DFT results

compound & symmetry & case & functional & result \\
\hline
Sc2ZrZn & P4/mmm & (110) surface, 9.0 Å film & HSE06 hybrid DFT & electronic density of states near the Fermi level (within about 0.2 eV) 0.460 states/eV per atom \\
As1 Rh1 Sc1(10-10) surface & No. 189 & 22.7 Å slab & HSE06 hybrid DFT & electronic density of states near the Fermi level (within about 0.2 eV) 0.493 states/eV per atom \\
HfTaSSe3 & Pm & - & r²SCAN+D3(BJ) & electronic density of states near the Fermi level (within about 0.2 eV) 0.341 states/eV per atom \\
dinickel silicide(111) surface & No. 225 & 6.1 Å slab & HSE06 hybrid DFT & electronic density of states near the Fermi level (within about 0.2 eV) 0.179 states/eV per atom \\
CoPt2Cu & R-3m & (10-10) surface, 7.8 Å film & r2SCAN meta-GGA & electronic density of states near the Fermi level (within about 0.2 eV) 0.727 states/eV per atom; degree of spin polarisation around EF -49.82 %; largest on-site spin moment 2.269 μ_B \\
ZrIrSi & Pnma & (100) surface, 13.0 Å film & SCAN+rVV10 & electronic density of states near the Fermi level (within about 0.2 eV) 0.612 states/eV per atom \\
Co1 P1 Ti1(010) surface & No. 62 & 3.5 Å slab & DFT (PBEsol) & electronic density of states near the Fermi level (within about 0.2 eV) 1.046 states/eV per atom \\
Er1 Ge1 Sn1(001) surface & No. 63 & 4.0 Å slab & r2SCAN meta-GGA & electronic density of states near the Fermi level (within about 0.2 eV) 0.896 states/eV per atom; degree of spin polarisation around EF -77.57 %; largest on-site spin moment 2.666 μ_B \\